First-principles data

Crystal; Symmetry; Theory; Maximum long-time d-shell magnetic moment in the paramagnetic phase [μ_B]; Largest instantaneous d-shell magnetic moment [μ_B]; Quasi-particle mass in units of the bare band mass
Fe₈B₃C; P422; PBEsol+DMFT; 1.042; 2.020; 2.358